{"formula": "Sr7Ag2Au2", "sg": "Imm2", "xc": "DFT (r2SCAN)", "Sr–Au nearest-neighbor distance [Å]": 3.24, "Sr–Ag nearest-neighbor distance [Å]": 3.26}
{"formula": "SrRhPt", "sg": "Imma, No. 74", "xc": "DFT (r2SCAN)", "shortest Rh–Rh distance [Å]": 2.73, "shortest Pt–Pt distance [Å]": 2.74, "Sr–Pt nearest-neighbor distance [Å]": 3.20}
{"formula": "PaOSCl", "sg": "R3m", "xc": "r2SCAN+rVV10", "Pa–O nearest-neighbor distance [Å]": 2.21, "Pa–S nearest-neighbor distance [Å]": 2.75, "O–Cl nearest-neighbor distance [Å]": 2.85}
{"formula": "BaAgAu2Zn", "sg": "I-4m2, No. 119", "xc": "DFT (r2SCAN)", "Ag–Au nearest-neighbor distance [Å]": 2.73, "Au–Zn nearest-neighbor distance [Å]": 2.73, "Ba–Au nearest-neighbor distance [Å]": 3.46}
{"formula": "MnRh3In2", "sg": "Cmmm", "xc": "DFT (r2SCAN)", "Mn–Rh nearest-neighbor distance [Å]": 2.66, "Rh–In nearest-neighbor distance [Å]": 2.72}
{"formula": "Ta14NbW", "sg": "Cmmm", "xc": "DFT (r2SCAN)", "Ta–W nearest-neighbor distance [Å]": 2.79, "Ta–Nb nearest-neighbor distance [Å]": 2.81, "shortest Ta–Ta distance [Å]": 2.83}
{"formula": "YCuSnS3", "sg": "Ama2, No. 40", "xc": "DFT (r2SCAN)", "Cu–S nearest-neighbor distance [Å]": 2.33, "Sn–S nearest-neighbor distance [Å]": 2.68, "Y–S nearest-neighbor distance [Å]": 2.73}
{"formula": "Zr6C5", "sg": "C2/m, No. 12", "xc": "DFT (r2SCAN)", "Zr–C nearest-neighbor distance [Å]": 2.25}
{"formula": "RbKCoBr4", "sg": "P2_1/m, No. 11", "xc": "r2SCAN+U+rVV10", "Co–Br nearest-neighbor distance [Å]": 2.41, "K–Br nearest-neighbor distance [Å]": 3.27, "Rb–Br nearest-neighbor distance [Å]": 3.40}
{"formula": "SrCu6As4", "sg": "I4/mmm, No. 139", "xc": "DFT (r2SCAN)", "Cu–As nearest-neighbor distance [Å]": 2.45, "Sr–As nearest-neighbor distance [Å]": 3.22}
{"formula": "Rb2LaScS4", "sg": "P2/m", "xc": "r2SCAN+rVV10", "Sc–S nearest-neighbor distance [Å]": 2.63, "La–S nearest-neighbor distance [Å]": 2.86, "Rb–S nearest-neighbor distance [Å]": 3.24}
{"formula": "CuInBr4", "sg": "P-42c, No. 112", "xc": "r2SCAN+rVV10", "Cu–Br nearest-neighbor distance [Å]": 2.43, "In–Br nearest-neighbor distance [Å]": 2.54}
{"formula": "TiV2Se4S2", "sg": "P3m1, No. 156", "xc": "r2SCAN+rVV10", "Ti–S nearest-neighbor distance [Å]": 2.44, "V–Se nearest-neighbor distance [Å]": 2.49}
{"formula": "LiAuI6", "sg": "P-1, No. 2", "xc": "r2SCAN+rVV10", "Au–I nearest-neighbor distance [Å]": 2.67, "shortest I–I distance [Å]": 2.76, "Li–I nearest-neighbor distance [Å]": 2.89}
{"formula": "CaPdO(AsO4)", "sg": "P-1, No. 2", "xc": "DFT (r2SCAN)", "As–O nearest-neighbor distance [Å]": 1.66, "Pd–O nearest-neighbor distance [Å]": 1.88, "Ca–O nearest-neighbor distance [Å]": 2.32}
{"formula": "Na8VAs4", "sg": "Fd-3m, No. 227", "xc": "DFT (r2SCAN)", "V–As nearest-neighbor distance [Å]": 2.45, "Na–V nearest-neighbor distance [Å]": 2.96, "Na–As nearest-neighbor distance [Å]": 3.00}